DFT results

orthorhombic CaRu2Al10 [Cmcm, orthorhombic] was studied in r²SCAN, where its Ca-3d N(EF) per eV per Ca atom equals 0.26, its Ru-4d N(EF) per eV per Ru atom equals 0.41 and its Al-3p N(EF) per eV per Al atom equals 0.22.
orthorhombic ZrBi2 [Pnnm, orthorhombic] was studied in r2SCAN+rVV10, where its Zr-4d N(EF) per eV per Zr atom equals 0.32, its Bi-6s N(EF) per eV per Bi atom equals 0.011 and its Bi-6p N(EF) per eV per Bi atom equals 0.14.
Y6VBi2 [P-62m] was studied in r2SCAN+rVV10, where its Y-4d N(EF) per eV per Y atom equals 0.63, its V-3d N(EF) per eV per V atom equals 0.34, its Bi-6s N(EF) per eV per Bi atom equals 0.008 and its Bi-6p N(EF) per eV per Bi atom equals 0.061.
orthorhombic YIrC2 [Amm2, orthorhombic] was studied in r²SCAN, where its Y-4d N(EF) per eV per Y atom equals 0.24, its Ir-5d N(EF) per eV per Ir atom equals 0.33 and its C-2p N(EF) per eV per C atom equals 0.11.